DFT results

formula & symmetry & method & remark & energy of formation [eV/atom] \\
\hline
AlYSi & Cmcm & HSE & - & -0.5 \\
NaPd2 & Fd-3m & GGA-PBEsol & - & -0.1 \\
Ba4S3Te & Pmmm & r²SCAN & - & -2.3 \\
VWO5 & Amm2 & GGA-PBEsol & - & -2.2 \\
AlInBAs3 & P3m1 & GGA-PBEsol & - & 0.1 \\
L10 PdNi & - & r²SCAN & doubtful & 0.1 \\
VZnCuO4 & Cmcm & GGA-PBEsol & - & -1.7 \\
GaIn6P4As3 & R3m & DFT-LDA & doubtful: it includes the strain energy of another functional's geometry & -0.2 \\